{"formula": "rhombohedral V₂O₃(101̄1) slab", "case": "7.9 Å film", "xc": "DFT-PBEsol", "magnetic moment [μ_B/atom]": 0.07}
{"formula": "Sr₂CoTcO₆", "sg": "I4/m", "xc": "hybrid DFT (HSE06)", "remark": "not the ground state", "magnetic moment [μ_B/atom]": 0.20}
{"formula": "Co₅Ni₂", "case": "(001) film, about 11 Å thick ({210} on the underlying cubic axes)", "xc": "AM05", "magnetic moment [μ_B/atom]": 1.39}
{"formula": "VPd3", "case": "(111) film, about 11 Å thick, with Ni for the outermost Pd", "xc": "DFT-PBEsol", "magnetic moment [μ_B/atom]": 0.21}
{"formula": "VPd₅(100) slab", "sg": "Cmmm", "case": "3.8 Å film", "xc": "optPBE-vdW", "magnetic moment [μ_B/atom]": 0.17}
{"formula": "YZrCo₂(110) slab", "sg": "P4/mmm", "case": "6.8 Å film", "xc": "hybrid DFT (HSE06)", "remark": "doubtful", "magnetic moment [μ_B/atom]": 0.41}
{"formula": "Fe2Ir2Rh2Pt3", "sg": "Cm", "xc": "PBEsol+SOC", "remark": "not the ground state", "magnetic moment [μ_B/atom]": 0.68}
{"formula": "La2CrAl3", "sg": "P63/mmc", "case": "(10-10) surface, 4.9 Å film", "xc": "DFT-PBEsol", "magnetic moment [μ_B/atom]": 0.45}
{"formula": "Heusler ZrCo₂Al(110) slab", "case": "8.5 Å film", "xc": "HSE12s", "magnetic moment [μ_B/atom]": 0.59}
{"formula": "Ca₄Mg₂Co₃Rh", "sg": "C2", "xc": "DFT-PBEsol", "magnetic moment [μ_B/atom]": 0.25}
{"formula": "GdNbO4", "sg": "P2/c", "case": "(001) surface, 10.6 Å film", "xc": "HSE03", "magnetic moment [μ_B/atom]": 1.17}
{"formula": "VFe2Pd6", "sg": "Fmmm", "case": "(010) surface, 11.2 Å film", "xc": "MS0", "remark": "doubtful", "magnetic moment [μ_B/atom]": 0.67}
{"formula": "Ni8Cu3", "sg": "C2/m", "xc": "DFT-PBEsol", "magnetic moment [μ_B/atom]": 0.36}
{"formula": "Fe₃CoNi", "case": "(11-20) film, about 7 Å thick, with Ru for the outermost Fe", "xc": "DFT-PBEsol", "remark": "doubtful", "magnetic moment [μ_B/atom]": 0.93}
{"formula": "RhMn₃Te₈", "sg": "R3̄m", "case": "sheet, 2 layers", "xc": "hybrid DFT (HSE06)", "magnetic moment [μ_B/atom]": 0.72}
{"formula": "GdHg", "case": "(110) film, about 13 Å thick, with Mn for the outermost Gd", "xc": "DFT (r2SCAN)", "magnetic moment [μ_B/atom]": 3.23}